SrMg₂Cu₂ intermetallic [I4/mmm, #139] | HISS | DOS within ~0.2 eV of E_F: 0.465 states/eV per atom | G_Hill: 10.56 GPa | Hill-averaged Young's modulus: 29.13 GPa | elastic stiffness constant C11: 44.17 GPa | elastic stiffness constant C12: 39.77 GPa | elastic stiffness constant C13: 35.27 GPa
nickel silicide Ni₅Si [P6̄2m, #189], +1.5% [112̄0] uniaxial strain | r2SCAN | DOS within ~0.2 eV of E_F: 1.206 states/eV per atom | strain energy per atom: 1.549 meV atom⁻¹ | axial stress under uniaxial loading (tensile positive): 3.228 GPa
magnesium lead tin selenide MgPb₂Sn₂Se₅ [R3m, #160], with the lattice vectors of MgPb₂Sn₂S₅ | PBEsol | DOS within ~0.2 eV of E_F: 0.061 states/eV per atom
TiNi₄Al₅ intermetallic [P4/mmm, #123], biaxially strained by -1% in the (001) plane | PBEsol | DOS within ~0.2 eV of E_F: 0.499 states/eV per atom | strain energy per atom: 1.864 meV atom⁻¹ | mean biaxial stress (tension positive): -2.086 GPa
MgHfNi₄ intermetallic [F4̄3m, #216], biaxially strained by -2.4% in the (001) plane | LAK | DOS within ~0.2 eV of E_F: 0.654 states/eV per atom
BaPt4Ag [F-43m] | MN15-L | DOS within ~0.2 eV of E_F: 0.474 states/eV per atom
Fe₂Co₃ intermetallic [R3̄m, #166] | MVS | DOS within ~0.2 eV of E_F: 0.667 states/eV per atom | near-E_F spin polarization: -62.96 % | max. atomic spin moment m_s: 2.965 μB
palladium nickel boride PdNi₃B₂ [Fmm2, #42], uniaxial strain ∥ [100]: +2%, transverse dimensions constant | LDA | DOS within ~0.2 eV of E_F: 0.574 states/eV per atom
FeRhPd intermetallic [P4/nmm, #129] | LDA | DOS within ~0.2 eV of E_F: 1.154 states/eV per atom | near-E_F spin polarization: 5.10 % | max. atomic spin moment m_s: 2.584 μB | magnetocrystalline anisotropy energy (MAE, easy axis positive): 0.030 meV atom⁻¹ | magnetocrystalline anisotropy energy density (positive for an easy axis): 0.358 MJ/m³ | M_orb for the most magnetic atomic species: 0.082 μB
Ta₃Pd₂ intermetallic [I4/mmm, #139], biaxially strained by +1.5% in the (100) plane | WC | DOS within ~0.2 eV of E_F: 0.704 states/eV per atom
Ca2Pd2Ag [C2/c] | PBEsol | DOS within ~0.2 eV of E_F: 0.327 states/eV per atom | G_Hill: 24.91 GPa | Hill-averaged Young's modulus: 66.38 GPa | Poisson's ratio (Voigt–Reuss–Hill average): 0.332 | polycrystalline longitudinal sound velocity: 3.960 km s⁻¹ | shear sound speed (polycrystalline): 1.984 km s⁻¹
Cu₂CdPbS₃Te [Cm, #8] | MVS | DOS within ~0.2 eV of E_F: 0.133 states/eV per atom